Calculated properties

## LiRuGa2 [Fm-3m], (110)-oriented single crystal, current in the (110) plane at 90° to [1-10], completely diffuse boundary scattering at the surfaces
r²SCAN + a Boltzmann size-effect model results
remark: not checked against measurements; its bulk resistivity comes from a calculation that missed its lab check
electrical resistivity as a 5 nm thin film at 295 K: 32.4 μΩ-cm
electrical resistivity as a 10 nm thin film at 295 K: 27.7 μΩ-cm
electrical resistivity as a 20 nm thin film at 295 K: 25.4 μΩ-cm